DFT results

Formula & Space group & Theory & Result \\
\hline
NiFe$_{5}$O$_{8}$ & R-3m & r²SCAN & shortest Fe–O bond length 1.88 Å; shortest Ni–O bond length 2.05 Å \\
ErAgSe$_{2}$ & P2$_{1}$2$_{1}$2$_{1}$ & r²SCAN & shortest Ag–Se bond length 2.71 Å; shortest Er–Se bond length 2.82 Å \\
ErNiB$_{4}$ & Pbam & r²SCAN & nearest-neighbour B–B distance 1.71 Å; shortest Ni–B bond length 2.20 Å; shortest Er–B bond length 2.56 Å \\
BaAg$_{2}$SiSe$_{4}$ & I-42m & r2SCAN+rVV10 & shortest Si–Se bond length 2.27 Å; shortest Ag–Se bond length 2.69 Å; shortest Ba–Se bond length 3.36 Å \\
ScGa$_{7}$N$_{8}$ & Cm & r²SCAN & shortest Ga–N bond length 1.93 Å; shortest Sc–N bond length 2.04 Å \\
CaAl$_{2}$O$_{4}$ & P2$_{1}$/m & r²SCAN & shortest Al–O bond length 1.88 Å; shortest Ca–O bond length 2.33 Å \\
cubic Hf$_{3}$N$_{4}$ & - & r²SCAN & shortest Hf–N bond length 2.19 Å \\
C$_{7}$H$_{14}$Ag$_{2}$N$_{4}$S$_{2}$ & P-1 & r2SCAN+rVV10 & shortest N–H bond length 1.02 Å; shortest C–H bond length 1.09 Å; shortest C–N bond length 1.17 Å; shortest C–S bond length 1.64 Å; shortest Ag–N bond length 2.14 Å \\
ScPSe$_{2}$S$_{2}$ & P-1 & r2SCAN+rVV10 & shortest P–S bond length 2.06 Å; shortest P–Se bond length 2.16 Å; shortest Sc–S bond length 2.66 Å \\
LaMo$_{2}$SbO$_{9}$ & C2/c & r²SCAN & shortest Mo–O bond length 1.74 Å; shortest Sb–O bond length 1.99 Å; shortest La–O bond length 2.45 Å \\
YbPtBi & F-43m & r2SCAN+rVV10 & shortest Pt–Bi bond length 2.89 Å; shortest Yb–Pt bond length 2.89 Å \\
TbErAg$_{2}$Se$_{4}$ & Cmm2 & r²SCAN & shortest Ag–Se bond length 2.71 Å; shortest Er–Se bond length 2.83 Å; shortest Tb–Se bond length 2.86 Å \\
Fe2VSe4 & C2/m & r²SCAN & shortest Fe–Se bond length 2.45 Å; shortest V–Se bond length 2.58 Å \\
CuCrP$_{2}$S$_{6}$ & P2$_{1}$/c & r2SCAN+rVV10 & shortest P–S bond length 2.01 Å; shortest Cu–S bond length 2.19 Å; shortest Cr–S bond length 2.43 Å \\
Ti$_{4}$O$_{7}$ & P1 & r2SCAN+U & shortest Ti–O bond length 1.83 Å \\
Ca4Te3 & R-3m & r2SCAN+rVV10 & shortest Ca–Te bond length 3.15 Å \\
double perovskite Ca2CoReO6 & - & r²SCAN & shortest Re–O bond length 1.88 Å; shortest Co–O bond length 2.05 Å; shortest Ca–O bond length 2.33 Å \\
Ta$_{2}$CN & P4/mmm & r²SCAN & shortest Ta–C bond length 2.21 Å; shortest Ta–N bond length 2.21 Å \\
MgNi$_{2}$O$_{3}$(O$_{2}$) & Cmcm & r²SCAN & nearest-neighbour O–O distance 1.38 Å; shortest Ni–O bond length 1.87 Å; shortest Mg–O bond length 1.96 Å \\
Gd$_{2}$Ti$_{2}$O$_{7}$ & C2/m & r²SCAN & shortest Ti–O bond length 1.82 Å; shortest Gd–O bond length 2.26 Å \\
TeSeO$_{4}$ & Cc & r²SCAN & shortest Se–O bond length 1.69 Å; shortest Te–O bond length 1.90 Å \\
SnVI$_{4}$ & C2/m & r2SCAN+U+rVV10 & shortest V–I bond length 2.89 Å; shortest Sn–I bond length 3.14 Å \\
Y$_{4}$HfN$_{5}$ & I4 & r²SCAN & shortest Hf–N bond length 2.27 Å; shortest Y–N bond length 2.40 Å \\
hexagonal GaS & - & r2SCAN+rVV10 & shortest Ga–S bond length 2.33 Å \\